r²SCAN+rVV10 with HSE06 band edges run on tetragonal GeO₂(110) on a hexagonal WS₂(0001) substrate finished: band offset VBM(film) − VBM(substrate) = -3.99 eV, band offset CBM(film) − CBM(substrate) = -1.74 eV
r²SCAN+rVV10 run on film of cubic Au(111) on rhombohedral GeTe(112̄0) (remark: this method failed a lab check: work of separation) finished: work of separation per unit area = 1.10 J/m2
r²SCAN with HSE06 band edges run on ScRu in contact with AlN(101̄0) (remark: this method failed its lab check) finished: electron injection barrier = 2.23 eV, hole injection barrier = 3.38 eV
r²SCAN+rVV10 with HSE06 band edges run on tetragonal Ti₅Si₄(100)/rhombohedral NaTmS₂(0001) interface (remark: this method failed a lab check: a barrier's change between two metals on one substrate; 4f levels left out) finished: electron injection barrier = 0.67 eV, hole injection barrier = 2.50 eV
r²SCAN+rVV10 run on film of hexagonal Er(101̄1) on orthorhombic Ba₂ZnAs₂(010) (remark: this method failed a lab check: work of separation) finished: work of separation per unit area = 1.10 J/m2
r²SCAN+rVV10 with HSE06 band edges run on cubic Pd(110)/tetragonal AgInTe₂(110) interface (remark: this method failed a lab check: a barrier's change between two metals on one substrate) finished: electron injection barrier = 0.23 eV, hole injection barrier = 0.57 eV
r²SCAN+rVV10 run on I41md NbAs(101) on I-4 ZnAl2Te4(100) finished: minimum interfacial distance = 2.44 Å, interface dipole barrier = -0.85 eV
r²SCAN run on YCu₅ in contact with H-terminated diamond(001) finished: interface energy per unit area = 1.46 J/m2
a dielectric-dependent hybrid with spin–orbit coupling run on SrZrO₃/LaScO₃ heterojunction, strained to KTaO₃ (001) (remark: this method failed a lab check: barrier for electrons) finished: band offset CBM(second layer) − CBM(first layer) = 0.862 eV
r²SCAN run on TiSb on β-Ga2O3(100) finished: interface energy per unit area = -1.48 J/m2
r²SCAN+rVV10 with dielectric-dependent hybrid r²SCAN band edges run on tetragonal AlGaAs₂(100) [zincblende (110)] on a cubic Si(110) substrate, lattice match 2 (remark: not checked against measurements) finished: band offset VBM(film) − VBM(substrate) = -0.33 eV, band offset CBM(film) − CBM(substrate) = 0.42 eV
HSE06 with spin–orbit coupling run on GaAs/Hg₀.₁₈₇₅Zn₀.₈₁₂₅S₀.₅Se₀.₅ heterojunction, strained to GaAs (110) (remark: this method failed a lab check: barrier for electrons) finished: band offset CBM(second layer) − CBM(first layer) = -0.300 eV
r²SCAN+rVV10 with HSE06 band edges run on hexagonal ZrNi₃(101̄0)/rhombohedral Bi₂Se₃(0001) interface (remark: this method failed a lab check: a barrier's change between two metals on one substrate) finished: hole injection barrier = 0.64 eV
r²SCAN with HSE06 band edges run on largely disordered Hf₃Rh electrode on a-Al₂O₃, with 4.5 O/nm² at the interface (remark: a learned potential made the glass; doubtful) finished: hole injection barrier = 4.952 eV
r²SCAN run on amorphous P0.8Al0.2O2.3 on GaN (remark: a learned potential made the glass) finished: gate dielectric density = 1.952 g cm⁻³, relative permittivity of the insulating film at optical frequencies = 1.972
r²SCAN+rVV10 run on P63/mmc LaSeF(0001) on P-3m1 SrZn2As2(0001) finished: work of separation per unit area = 0.53 J/m2, minimum interfacial distance = 2.04 Å, interface dipole barrier = -0.57 eV
r²SCAN+rVV10 with HSE06 band edges run on HfO₂(110) [Pca2₁] on a monoclinic Cu₂GeS₃(010) substrate finished: band offset VBM(film) − VBM(substrate) = -3.22 eV, band offset CBM(film) − CBM(substrate) = 1.59 eV
r²SCAN run on PdAs₂ in contact with 3C-SiC(110) finished: interface energy per unit area = 2.26 J/m2
r²SCAN+rVV10 with HSE06 band edges run on MoSSe monolayer (Se side down) supported on Rh(110) (remark: this method failed a lab check: a barrier's change between two contacts, against spectra) finished: electron injection barrier = 0.991 eV, hole injection barrier = 0.956 eV
r²SCAN with HSE06 band edges run on Zr2Si on Si(111), with segregated Ca (remark: this method failed its lab check) finished: electron injection barrier = 0.37 eV, hole injection barrier = 0.75 eV
r²SCAN+rVV10 run on MoSi₂(110)/Al(111) interface finished: interface separation energy = 2.70 J/m2, W_adh (upper limit 2 × metal surface energy) = 2.06 J/m2, wetting angle = 0 deg, interfacial distance = 2.23 Å
dielectric-dependent PBE0 run on a-Zr₀.₉Hf₀.₁O₁.₇₁N₀.₁₉ on an AlGaAs₂ substrate (remark: a learned potential made the glass; this method failed its lab check) finished: computed insulator band gap = 4.720 eV
r²SCAN run on PdSi on Si(001), with segregated Zr finished: interface energy per unit area = 0.74 J/m2
r²SCAN+rVV10 run on F-43m GaAs(110) on I-42d ZnSnP2(110) finished: work of separation per unit interface area = 1.81 J/m2, minimum distance across the interface = 2.34 Å, interface dipole potential step = -0.08 eV